Computed values

formula; case; method; remark; result
the reaction Rh(hfac)(CO)2(g) + 3 NH3(g) → Rh(s) + 3 HCN(g) + 4 CO(g) + 1/2 H2(g) + 6 HF(g); hfac: hexafluoroacetylacetonate; rev-vdW-DF2; this method missed its lab check, putting depositions too far uphill; "electronic reaction energy 6.55 eV; reaction free energy with each gas at 1 bar (200 °C) -1.23 eV; reaction free energy with each gas at 1 bar (300 °C) -2.67 eV; reaction free energy with each gas at 1 bar (400 °C) -4.12 eV"
a free-standing (110) film of 6 cation layers cut from rutile (P42/mnm) GeO2; 2×1 cell, bare, doped with 2 Al for Ge and 1 O vacancy per 36 Å² cell, dopants in the second cation layer; PBEsol on r2SCAN+rVV10 geometries; the same calculation in r2SCAN+rVV10 missed its lab check; segregation energy from the film's middle (negative if favorable) -0.176 eV per Al
a-InGaZnO (In:Ga:Zn = 2:3:1); "O atom (bonded to 2 In and 1 Ga; 3.91 Å from the defect) at an O vacancy holding two H (charge +2; as one H on metal and a hydroxyl; the missing O was bonded to 2 In and 2 Ga; nearest metals Ga at 1.9 Å, Ga at 2.4 Å, In at 2.5 Å, In at 3.0 Å and In at 3.4 Å)"; r²SCAN; "such values missed their lab check; a learned potential made the glass"; "quadrupole coupling C_Q of ¹⁷O 4.31 MHz; field-gradient asymmetry η 0.47"
2H-AlN; nearest-neighbor Ca_{Al}–Hᵢ pair, lowest-energy configuration for each charge state; HSE; "the pair may not be bound; not checked against measurements"; "transition level above valence band (0/-2) 4.16 eV; pressure coefficient of the transition level's height above the valence band (0/-2) 9 meV/GPa; pressure coefficient of the transition level's depth below the conduction band (0/-2) 35 meV/GPa"
hydroxylated m-ZrO₂ (001) surface, bridging OH density 7.5 nm⁻², following replacement of 1.9 OH nm⁻² by Br; reaction OH(surface) + HBr(g) → Br(surface) + H2O(g), 1.07 nm^2 surface supercell; rev-vdW-DF2//r2SCAN+rVV10; not checked against measurements; "mean reaction energy (from zero up to this coverage) -0.03 eV; mean reaction energy (from 0.9 per nm² up to this coverage) -0.11 eV"
4H-SiC; nearest-neighbor Al_{Si}–V_{C} pair, 4H polytype, charge -2, Cs symmetry, local vibrational mode: the highest of 3, mostly of atoms other than the defect's Al, in a phonon gap; PBEsol at r2SCAN's lattice; its lab check passed, but had no case like this; harmonic wavenumber 689 cm-1
Er:Hf₀.₅Zr₀.₅O₂ in the antipolar Pbca phase, 6.25 cation% Er, with compensating V_O on 1.56% of O sites; lattice-matched to the polar phase's (001) plane under -2% biaxial strain, own minimum-energy orientation, cation disorder from a single Hf₁₅Zr₁₅Er₂O₆₃ SQS; r2SCAN+rVV10; not checked against measurements; energy relative to the polar Pca21 film -44.1 meV per formula unit
amorphous In-Ga oxide (In:Ga = 1:1); O atom (bonded to 2 In and 1 Ga at 1.83 to 2.12 Å), defect-free, quenched sample 6; LAK on r2SCAN geometries; "such values missed their lab check; a learned potential made the glass"; quadrupole coupling C_Q of ¹⁷O -2.15 MHz